Simulation summary

Formula & Space group & Functional & Result \\
\hline
La$_{2}$Au$_{3}$ZnGa$_{4}$ & P-4m2, No. 115 & DFT-r2SCAN & Au–Ga nearest-neighbor distance 2.53 angstrom; Zn–Ga nearest-neighbor distance 2.60 angstrom; La–Ga nearest-neighbor distance 3.35 angstrom \\
Ba$_{2}$Fe$_{2}$Si$_{2}$C & C2/m, No. 12 & DFT-r2SCAN & Fe–C nearest-neighbor distance 1.79 angstrom; Fe–Si nearest-neighbor distance 2.32 angstrom; Ba–C nearest-neighbor distance 2.96 angstrom \\
CaIrGa & Pnma, No. 62 & DFT-r2SCAN & Ir–Ga nearest-neighbor distance 2.54 angstrom; Ca–Ir nearest-neighbor distance 3.00 angstrom \\
Ni3Pd4Cu2 & C2/m & DFT-r2SCAN & Ni–Cu nearest-neighbor distance 2.52 angstrom; Ni–Pd nearest-neighbor distance 2.55 angstrom; Pd–Cu nearest-neighbor distance 2.57 angstrom \\
Hf$_{4}$PtGa$_{3}$ & Pmm2, No. 25 & DFT-r2SCAN & smallest gallium–gallium separation d$_{min}$ 2.52 angstrom; Pt–Ga nearest-neighbor distance 2.63 angstrom; Hf–Pt nearest-neighbor distance 2.70 angstrom; Hf–Ga nearest-neighbor distance 2.74 angstrom \\
Y$_{4}$CoRu & C2/c, No. 15 & DFT-r2SCAN & Y–Co nearest-neighbor distance 2.77 angstrom; Y–Ru nearest-neighbor distance 2.81 angstrom \\
BaRuPF & P4/nmm, No. 129 & DFT-r2SCAN & Ru–P nearest-neighbor distance 2.34 angstrom; Ba–F nearest-neighbor distance 2.61 angstrom \\
TiNb4Mo3 & Pmmm & DFT-r2SCAN & Nb–Mo nearest-neighbor distance 2.74 angstrom; Ti–Nb nearest-neighbor distance 2.80 angstrom \\
CsAgSiF$_{6}$ & P312, No. 149 & DFT-r2SCAN & Si–F nearest-neighbor distance 1.70 angstrom; Ag–F nearest-neighbor distance 2.45 angstrom; Cs–F nearest-neighbor distance 3.00 angstrom \\
Sc$_{2}$Ni$_{3}$Si$_{5}$ & Ibam, No. 72 & DFT-r2SCAN & Ni–Si nearest-neighbor distance 2.18 angstrom; Sc–Si nearest-neighbor distance 2.75 angstrom \\
NbPdAu & Pnma, No. 62 & DFT-r2SCAN & Nb–Pd nearest-neighbor distance 2.81 angstrom; Pd–Au nearest-neighbor distance 2.81 angstrom \\
La6ZnGe2 & Immm & DFT-r2SCAN & smallest germanium–germanium separation d$_{min}$ 2.52 angstrom; La–Ge nearest-neighbor distance 3.08 angstrom; La–Zn nearest-neighbor distance 3.20 angstrom \\
C17H18O5 & C2 & r2SCAN+rVV10 & C–H nearest-neighbor distance 1.08 angstrom; C–O nearest-neighbor distance 1.21 angstrom; smallest carbon–carbon separation d$_{min}$ 1.36 angstrom \\
La$_{5}$Ni$_{2}$As & I4/mcm, No. 140 & DFT-r2SCAN & smallest nickel–nickel separation d$_{min}$ 2.84 angstrom; La–Ni nearest-neighbor distance 2.95 angstrom; La–As nearest-neighbor distance 3.25 angstrom \\
Ta$_{4}$Nb$_{5}$V & P4/mmm, No. 123 & DFT-r2SCAN & Nb–V nearest-neighbor distance 2.79 angstrom; Ta–Nb nearest-neighbor distance 2.85 angstrom \\
K$_{4}$PaNp$_{3}$O$_{12}$ & R-3, No. 148 & r2SCAN+U & Np–O nearest-neighbor distance 2.01 angstrom; Pa–O nearest-neighbor distance 2.17 angstrom; K–O nearest-neighbor distance 2.94 angstrom \\
CaNi$_{2}$Cu$_{3}$ & P6/mmm, No. 191 & DFT-r2SCAN & Ni–Cu nearest-neighbor distance 2.44 angstrom; Ca–Ni nearest-neighbor distance 2.86 angstrom \\
Hf$_{6}$Co$_{5}$Rh & C2/m, No. 12 & DFT-r2SCAN & Hf–Co nearest-neighbor distance 2.57 angstrom; Hf–Rh nearest-neighbor distance 2.65 angstrom \\
C$_{12}$H$_{12}$CdN$_{10}$O$_{2}$ & P2$_{1}$/c, No. 14 & r2SCAN+rVV10 & O–H nearest-neighbor distance 0.99 angstrom; C–H nearest-neighbor distance 1.08 angstrom; smallest nitrogen–nitrogen separation d$_{min}$ 1.31 angstrom; C–N nearest-neighbor distance 1.34 angstrom; smallest carbon–carbon separation d$_{min}$ 1.38 angstrom; Cd–O nearest-neighbor distance 2.32 angstrom \\
Am(CN$_{2}$)Cl & P2$_{1}$/m, No. 11 & DFT-r2SCAN & C–N nearest-neighbor distance 1.21 angstrom; Am–N nearest-neighbor distance 2.48 angstrom; Am–Cl nearest-neighbor distance 2.99 angstrom \\
AgOsCl$_{6}$ & P4$_{2}$/m, No. 84 & DFT-r2SCAN & Os–Cl nearest-neighbor distance 2.30 angstrom; Ag–Cl nearest-neighbor distance 2.64 angstrom \\
Na7BiO6 & C2/m & DFT-r2SCAN & Bi–O nearest-neighbor distance 2.15 angstrom; Na–O nearest-neighbor distance 2.29 angstrom \\
Cs6HfS4 & P63mc & r2SCAN+rVV10 & Hf–S nearest-neighbor distance 2.40 angstrom; Cs–S nearest-neighbor distance 3.54 angstrom \\
Sr$_{5}$Ag$_{4}$In & P4/mmm, No. 123 & DFT-r2SCAN & Sr–Ag nearest-neighbor distance 3.37 angstrom; Sr–In nearest-neighbor distance 3.49 angstrom \\